Simulation summary

When ordered Ta0.25Nb0.75Co2 in Imm2 is calculated with r²SCAN, the density of states N(E) averaged over approximately EF ± 0.4 eV is 1.159 states/eV per atom, the spin polarization near EF is -18.64 % and the largest on-site spin moment is 1.794 Bohr magnetons.
We ran r²SCAN on a neutral palladium-on-magnesium antisite defect (PdMg) in ordered Mg0.25Zn0.75Pd in P4/mmm (32 atoms/cell) and found that its density of states N(E) averaged over approximately EF ± 0.4 eV is 0.233 states/eV per atom.
We ran r²SCAN on a neutral vacancy on the cobalt sublattice (VCo) (site 1 of 3) in Ti2MoCo9 in R3m (36 atoms/cell) and found that its density of states N(E) averaged over approximately EF ± 0.4 eV is 1.050 states/eV per atom.
When Sn5Te6 in C2/m is calculated with rev-vdW-DF2, the density of states N(E) averaged over approximately EF ± 0.4 eV is 0.521 states/eV per atom.
We ran HISS on a neutral Pt-on-Te antisite in Sc6PtTe2 in P31m (27-atom cell) and found that its density of states N(E) averaged over approximately EF ± 0.4 eV is 0.768 states/eV per atom.
We ran GGA-PBEsol on a neutral Ru vacancy in Nb6RuIn in Pm-3 (32-atom cell) and found that its density of states N(E) averaged over approximately EF ± 0.4 eV is 0.916 states/eV per atom.
When CuSn2 in Fm-3m is calculated with HISS (remark: doubtful), the density of states N(E) averaged over approximately EF ± 0.4 eV is 0.445 states/eV per atom.
When AgCu2 in I4/mmm is calculated with BLYP, the density of states N(E) averaged over approximately EF ± 0.4 eV is 0.288 states/eV per atom.